Simulation summary

## rocksalt potassium hydride
WC results
Poisson's ratio (Hill): 0.200
isotropic aggregate VP: 4.427 km s⁻¹
vt (polycrystal): 2.712 km s⁻¹
ΘD (elastic): 317.2 K